Calculated properties

missing O atom near the interface of amorphous Y2O3 with amorphous SiO2, 1.3 Å into the amorphous Y2O3 from interface 1, total charge 0, reaction: among the atoms of the O vacancy + H2, a step that breaks Y-O, Y-H, Y-O and Y-H and forms Y-H, Y-O, Y-H and Y-H
functional: HSE
remark: one path at one site in one model; an end point may not be fully relaxed; not checked against measurements
energy of the initial state relative to the neutral site alone and H2 in the gas: -1.88 eV

an O vacancy near the interface of amorphous Al2O3 on SnO(001), 7.6 Å into the SnO from interface 1, total charge 0, reaction: the O vacancy + H2 → 2 H on its cations
functional: HSE06+D3(BJ)
remark: one path at one site in one model; not checked against measurements
energy of the initial state relative to the neutral site alone and H2 in the gas: 1.08 eV
energy of the transition state relative to the neutral site alone and H2 in the gas: 1.34 eV
energy of the final state relative to the neutral site alone and H2 in the gas: 0.35 eV